Computed values

With LC-ωPBE-D3(BJ)/SMD//B3LYP-D4 with no outer waters, we obtain for the aqueous conversion of [Y(HPO4)(H2O)8]⁺ (capped square antiprismatic, singlet, ligand bound by 1 phosphoryl O, protonated at phosphoryl O) to [Y(HPO4)(H2O)6]⁺ (capped trigonal prismatic, singlet, ligand bound by 1 phosphoryl O, protonated at phosphoryl O) (balanced by liquid water; ligand, in any protonation state: phosphate) (remark: not checked against measurements) a standard ΔG at 25 °C of -17.7 kJ mol⁻¹.
Calculations on the aqueous conversion of [PbCl(OH)(H2O)2] (seesaw, singlet) to [PbCl(OH)(H2O)3] (square pyramidal, singlet) (water gained or lost referenced to the liquid) with ωB97M-V/SMD//B3LYP-D4 with 12 explicit outer waters and a learned potential's vibrations (remark: not checked against measurements; unsure by about 10 kJ/mol) yield a standard ΔG at 25 °C of 10.0 kJ mol⁻¹.